Calculated properties

LAK on r²SCAN geometries gives an O atom (bonded to 1 In and 2 Ga; 2.76 Å from the defect) at an O vacancy holding one H (charge -1; as H on metal; the missing O was bonded to 3 Ga; nearest metals Ga at 1.8 Å, Ga at 2.2 Å, Ga at 2.4 Å, Ga at 2.8 Å and Zn at 3.2 Å) in amorphous In-Ga-Zn-O (In:Ga:Zn = 1:4:1) (remark: such values missed their lab check; a learned potential made the glass; it may ionize in a larger cell; metals trap two of the electrons, and in HSE06 such forms are almost never as stable as charge +1) a NQCC C_Q for ¹⁷O of 5.37 MHz.

LAK on r²SCAN geometries gives an O atom (bonded to 2 In, 1 Ga and 1 Zn; 2.93 Å from the defect) at interstitial H (charge -1; as H on metal; nearest metals Ga at 1.6 Å, Zn at 1.8 Å, Ga at 3.0 Å, Zn at 3.2 Å and Ga at 3.3 Å) in InGaZnO4 (amorphous, low density, 5.24 g/cm³) (remark: such values missed their lab check; a learned potential made the glass; usually not the lowest form at this charge) a NQCC C_Q for ¹⁷O of -3.00 MHz.

r²SCAN gives an O atom (bonded to 1 In, 1 Ga and 1 Zn; 3.30 Å from the defect) at interstitial H (charge +1; as a hydroxyl; nearest metals Ga at 2.4 Å, In at 2.5 Å, Ga at 2.7 Å, Ga at 2.8 Å and In at 3.2 Å) in amorphous In-Ga-Zn-O (In:Ga:Zn = 2:2:1) (remark: such values missed their lab check; a learned potential made the glass) a NQCC C_Q for ¹⁷O of 5.20 MHz and an EFG tensor asymmetry of 0.16.

r²SCAN with semicore states predicts that an O atom (bonded to 1 Ga and 2 Zn at 1.83 to 1.99 Å) in amorphous In-Ga-Zn-O (In:Ga:Zn = 1:1:4) (quenched sample no. 4, free of defects) (remark: such values missed their lab check; a learned potential made the glass) has a NQCC C_Q for ¹⁷O of 5.53 MHz.

LAK on r²SCAN geometries predicts that an O atom (bonded to 2 Ga; 1.88 Å from the defect) at interstitial H (charge +1; as a hydroxyl; nearest metals Ga at 2.4 Å, In at 2.5 Å, Ga at 2.6 Å, In at 2.7 Å and Ga at 2.8 Å) in amorphous In-Ga oxide (In:Ga = 1:2) (remark: such values missed their lab check; a learned potential made the glass) has a NQCC C_Q for ¹⁷O of -4.40 MHz.

LAK on r²SCAN geometries predicts that an O atom (bonded to 3 In; 3.09 Å from the defect) at interstitial H (charge -1; as a hydroxyl; nearest metals In at 2.5 Å, In at 2.6 Å, In at 2.8 Å, In at 2.8 Å and Zn at 3.4 Å) in amorphous In-Ga-Zn oxide (In:Ga:Zn = 10:1:1) (remark: such values missed their lab check; a learned potential made the glass; it may ionize in a larger cell; metals trap two of the electrons, and in HSE06 such forms are almost never as stable as charge +1) has a NQCC C_Q for ¹⁷O of 5.66 MHz.

LAK on r²SCAN geometries predicts that an O atom (bonded to 1 In and 2 Ga; 2.92 Å from the defect) at an O vacancy (charge 0; the missing O was bonded to 3 In and 1 Zn; nearest metals Zn at 1.8 Å, In at 1.9 Å, In at 2.1 Å, In at 2.2 Å and In at 3.6 Å) in amorphous In-Ga-Zn-O (In:Ga:Zn = 2:1:1) (remark: such values missed their lab check; a learned potential made the glass; includes a lasting rearrangement of the glass) has a NQCC C_Q for ¹⁷O of 4.55 MHz.

r²SCAN predicts that an O atom (bonded to 4 In; 3.31 Å from the defect) at interstitial H (charge -1; as a hydroxyl; nearest metals In at 2.3 Å, In at 2.7 Å, Zn at 2.8 Å, In at 2.8 Å and Zn at 3.0 Å) in amorphous indium zinc oxide with an atomic In:Zn ratio of 1:1 (remark: such values missed their lab check; a learned potential made the glass; it may ionize in a larger cell; metals trap two of the electrons, and in HSE06 such forms are almost never as stable as charge +1; includes a lasting rearrangement of the glass) has a NQCC C_Q for ¹⁷O of -1.50 MHz and an EFG tensor asymmetry of 0.88.

LAK on r²SCAN geometries gives an O atom (bonded to 3 Ga; 2.72 Å from the defect) at an O vacancy (charge 0; the missing O was bonded to 3 Ga; nearest metals Ga at 1.1 Å, Ga at 1.7 Å, Ga at 2.6 Å, Ga at 3.1 Å and Ga at 3.5 Å) in amorphous Ga2O3 (remark: such values missed their lab check; a learned potential made the glass) a NQCC C_Q for ¹⁷O of 6.20 MHz.

LAK on r²SCAN geometries gives an O atom (bonded to 1 In, 1 Ga and 1 Zn; 3.32 Å from the defect) at an O vacancy (charge 0; the missing O was bonded to 3 In and 1 Zn; nearest metals In at 1.9 Å, In at 2.2 Å, Zn at 2.3 Å, In at 2.3 Å and Zn at 3.2 Å) in amorphous In-Ga-Zn-O (In:Ga:Zn = 4:2:3) (remark: such values missed their lab check; a learned potential made the glass; it may ionize in a larger cell) a NQCC C_Q for ¹⁷O of 3.30 MHz.

r²SCAN predicts that an O atom (bonded to 2 In and 1 Ga at 1.79 to 2.24 Å) in amorphous In-Ga-Zn-O (In:Ga:Zn = 2:1:2) (quenched sample no. 3, free of defects) (remark: such values missed their lab check; a learned potential made the glass) has a NQCC C_Q for ¹⁷O of 4.34 MHz and an EFG tensor asymmetry of 0.78.

HSE06 on r²SCAN geometries gives an O atom (bonded to 4 In; 3.35 Å from the defect) (the lower in coupling of 2 such) at an O vacancy holding one H (charge -1; as H on metal; the missing O was bonded to 3 In; nearest metals In at 1.9 Å, In at 2.0 Å, In at 2.4 Å, In at 2.7 Å and Zn at 4.0 Å) in amorphous In-Zn oxide (In:Zn = 5:1) (remark: such values missed their lab check; a learned potential made the glass; the structure isn't a minimum in HSE06; it may ionize in a larger cell; metals trap two of the electrons, and in HSE06 such forms are almost never as stable as charge +1) a NQCC C_Q for ¹⁷O of 1.38 MHz.

r²SCAN gives an O atom (bonded to 1 In, 1 Ga and 2 Zn at 1.90 to 2.19 Å) in amorphous In-Ga-Zn-O (In:Ga:Zn = 2:1:3) (quenched sample no. 1, free of defects) (remark: such values missed their lab check; a learned potential made the glass) a NQCC C_Q for ¹⁷O of -1.37 MHz and an EFG tensor asymmetry of 0.20.

LAK on r²SCAN geometries predicts that an O atom (bonded to 4 In; 3.75 Å from the defect) at an O vacancy (charge 0; the missing O was bonded to 3 In and 1 Ga; nearest metals Ga at 1.5 Å, In at 1.8 Å, In at 2.4 Å, In at 3.3 Å and Ga at 3.3 Å) in amorphous In-Ga oxide (In:Ga = 3:1) (remark: such values missed their lab check; a learned potential made the glass) has a NQCC C_Q for ¹⁷O of -1.56 MHz.

HSE06 on r²SCAN geometries gives an O atom (bonded to 1 In, 1 Ga and 1 Zn at 1.88 to 2.11 Å) in amorphous In-Ga-Zn-O (In:Ga:Zn = 5:1:3) (quenched sample no. 3, free of defects) (remark: such values missed their lab check; a learned potential made the glass) a NQCC C_Q for ¹⁷O of 5.90 MHz.

r²SCAN gives an O atom (neighbours Ga at 1.85 Å (which has 4 O), In at 2.16 Å (6 O), In at 2.16 Å (5 O); 2.09 Å from the defect) at an O vacancy (charge +2; the missing O was bonded to 2 In and 1 Ga; nearest metals In at 2.1 Å, In at 2.2 Å, Ga at 2.2 Å, In at 3.2 Å and In at 3.9 Å) in amorphous In-Ga-Zn-O (In:Ga:Zn = 4:1:1) (remark: such values missed their lab check; a learned potential made the glass) a NQCC C_Q for ¹⁷O of 4.51 MHz and an EFG tensor asymmetry of 0.36.

r²SCAN gives an O atom (bonded to 1 In and 3 Zn; 3.86 Å from the defect) at interstitial H (charge +1; as a hydroxyl; nearest metals In at 2.5 Å, In at 2.7 Å, In at 2.7 Å, Zn at 2.8 Å and Zn at 3.0 Å) in amorphous In-Ga-Zn oxide (In:Ga:Zn = 5:1:6) (remark: such values missed their lab check; a learned potential made the glass) a NQCC C_Q for ¹⁷O of 2.94 MHz and an EFG tensor asymmetry of 0.17.

LAK on r²SCAN geometries predicts that an O atom (bonded to 1 In, 1 Ga and 1 Zn; 3.19 Å from the defect) at an O vacancy holding one H (charge +1; as H on metal; the missing O was bonded to 1 In, 2 Ga and 1 Zn; nearest metals Ga at 1.8 Å, Ga at 2.1 Å, In at 2.2 Å, Zn at 2.4 Å and Zn at 3.6 Å) in amorphous In-Ga-Zn-O (In:Ga:Zn = 1:2:1) (remark: such values missed their lab check; a learned potential made the glass) has a NQCC C_Q for ¹⁷O of 4.10 MHz.

r²SCAN predicts that an O atom (bonded to 1 In, 1 Ga and 1 Zn; 3.24 Å from the defect) at an O vacancy (charge +2; the missing O was bonded to 1 In and 2 Ga; nearest metals Ga at 2.3 Å, In at 2.3 Å, Ga at 2.8 Å, Ga at 3.2 Å and Ga at 3.2 Å) in amorphous In-Ga-Zn-O (In:Ga:Zn = 1:3:2) (remark: such values missed their lab check; a learned potential made the glass) has a NQCC C_Q for ¹⁷O of 6.19 MHz and an EFG tensor asymmetry of 0.62.

r²SCAN predicts that an O atom (bonded to 3 In and 1 Zn at 2.13 to 2.22 Å) in amorphous In-Ga-Zn oxide (In:Ga:Zn = 3:1:2) (defect-free, quenched sample 7) (remark: such values missed their lab check; a learned potential made the glass) has a NQCC C_Q for ¹⁷O of 4.17 MHz and an EFG tensor asymmetry of 0.28.

LAK on r²SCAN geometries gives an O atom (bonded to 1 In and 2 Ga; 2.69 Å from the defect) at interstitial H (charge +1; as a hydroxyl; nearest metals Ga at 2.4 Å, Ga at 2.5 Å, In at 2.5 Å, Ga at 2.8 Å and Ga at 2.9 Å) in amorphous In-Ga oxide (In:Ga = 1:5) (remark: such values missed their lab check; a learned potential made the glass) a NQCC C_Q for ¹⁷O of 4.54 MHz.

LAK on r²SCAN geometries predicts that an O atom (bonded to 2 Ga and 1 Zn; 3.84 Å from the defect) at interstitial H (charge +1; as a hydroxyl; nearest metals Ga at 2.5 Å, Ga at 2.5 Å, Zn at 2.5 Å, Zn at 2.5 Å and Ga at 2.6 Å) in amorphous Ga-Zn oxide (Ga:Zn = 5:1) (remark: such values missed their lab check; a learned potential made the glass; includes a lasting rearrangement of the glass) has a NQCC C_Q for ¹⁷O of 4.45 MHz.

r²SCAN gives an O atom (bonded to 1 Ga and 2 Zn; 2.84 Å from the defect) at an O vacancy holding one H (charge -1; as H on metal; the missing O was bonded to 3 Ga; nearest metals Ga at 1.8 Å, Ga at 1.9 Å, Ga at 2.3 Å, Zn at 3.1 Å and Zn at 3.2 Å) in amorphous gallium zinc oxide with an atomic Ga:Zn ratio of 1:1 (remark: such values missed their lab check; a learned potential made the glass; metals trap two of the electrons, and in HSE06 such forms are almost never as stable as charge +1) a NQCC C_Q for ¹⁷O of 4.30 MHz and an EFG tensor asymmetry of 0.82.

r²SCAN predicts that an O atom (bonded to 2 Ga and 1 Zn at 1.82 to 1.97 Å) in amorphous In-Ga-Zn-O (In:Ga:Zn = 1:1:2) (quenched sample no. 5, free of defects) (remark: such values missed their lab check; a learned potential made the glass) has a NQCC C_Q for ¹⁷O of 5.81 MHz and an EFG tensor asymmetry of 0.25.

LAK on r²SCAN geometries gives an O atom (bonded to 1 In and 3 Zn; 3.73 Å from the defect) at interstitial H (charge -1; as a hydroxyl; nearest metals Zn at 2.3 Å, Zn at 2.5 Å, In at 2.7 Å, In at 2.9 Å and In at 2.9 Å) in amorphous indium zinc oxide with an atomic In:Zn ratio of 2:1 (remark: such values missed their lab check; a learned potential made the glass; it may ionize in a larger cell; metals trap two of the electrons, and in HSE06 such forms are almost never as stable as charge +1; includes a lasting rearrangement of the glass) a NQCC C_Q for ¹⁷O of -1.23 MHz.

r²SCAN predicts that an O atom (bonded to 4 Zn; 2.83 Å from the defect) at an O vacancy holding one H (charge +1; as H on metal; the missing O was bonded to 1 In and 3 Zn; nearest metals Zn at 1.9 Å, Zn at 2.0 Å, In at 2.4 Å, Zn at 2.8 Å and Zn at 3.1 Å) in amorphous indium zinc oxide with an atomic In:Zn ratio of 1:5 (remark: such values missed their lab check; a learned potential made the glass) has a NQCC C_Q for ¹⁷O of 2.12 MHz and an EFG tensor asymmetry of 0.66.